First-principles data

the (100) monoclinic Pt7Sn3 surface (space group #12) (7.6 Å film) was studied in N12 (remark: doubtful: it includes the strain energy of another functional's geometry), where its surface formation energy equals 1.08 J m⁻².

V_Au[0] in monoclinic PdAu2Sn2 (space group #15) (30-atom cell) was studied in r2SCAN meta-GGA, where its average nearest-neighbor outward relaxation at the defect site equals -0.137 Å and its largest atomic shift in the host crystal equals 0.669 Å.

Within DFT (PBEsol), orthorhombic Ni6TiSi2Ge2 (space group #38) is found to have an atomic volume of 12.1 A^3/atom.

cubic Cu3AsS4 (space group #215) was studied in r2SCAN+SOC, where its N(E) within ~0.4 eV of EF equals 0.355 states/eV per atom.

the (100) tetragonal Y5PdTe4 surface (space group #87) (9.5 Å film) was studied in r2SCAN meta-GGA, where its workfunction equals 2.96 eV.

Bi_Sn (site 2 of 2) in monoclinic ZrNbSn2S8 (space group #6) (1 in 8) was studied in rVV10, where its N(E) within ~0.4 eV of EF equals 0.212 states/eV per atom.

Within r2SCAN meta-GGA, Al_Na[0] in tetragonal NaAlSe2 (space group #122) (32-atom cell, from the pure elements) is found to have a defect formation energy of 3.40 eV.

Within r2SCANh, CsCrSe2 (space group R3m) is found to have a maximum spin magnetic moment on a single atom of 3.211 μB.

Ge substituting for P in H6PNO4 (space group I-42d) (1 in 4) was studied in DFT (PBEsol) (remark: doubtful: it relaxed to a cell whose proportions differ from the given one's by over 8%), where its total spin magnetic moment of the cell equals 1 μB and its maximum spin magnetic moment on a single atom equals 0.091 μB.

Within DFT (PBEsol), He_i[0] in tetragonal BaMn2Sn2 (space group #139) (25-atom cell) is found to have a N(E) within ~0.4 eV of EF of 0.473 states/eV per atom, a total spin magnetic moment of the cell of 0.000 μB and a maximum spin magnetic moment on a single atom of 3.642 μB.

V_Te[0] (site 3 of 6) in rhombohedral Cd8SSeTe6 (space group #160) (48-atom cell, from the pure elements) was studied in DFT (PBEsol), where its defect formation energy equals 2.38 eV.

Sb substituting for Ge in Fe3Ge (space group Pm-3m) (1 in 8) was studied in DFT (PBEsol) (remark: doubtful), where its total spin magnetic moment of the cell equals 49.22 μB.